crystal	space group	measured	functional	remark	net magnetization [Bohr magnetons per atom]
C15 ZrCr2	Fd-3m	-	revPBE	-	0.00
GdN	Fm-3m, No. 225	saturation moment per atom = 3.3 μB (0 K)	BLYP	in its own antiferromagnetic order	0.00
Na2Ti2Sb2O	I4/mmm, No. 139	-	r²SCANh	in its own antiferromagnetic order	0.00
infinite-layer LaNiO2	-	-	r²SCAN+D3	in its own antiferromagnetic order	0.00